rMS-RPBEl predicts that AuAs (space group P-3m1) (remark: doubtful) has a mean Fermi velocity of 8.451 10⁵ m/s.
evGW0@r2SCAN gives AlGaNAs (space group Cc) a calculated band gap of 2.17 eV.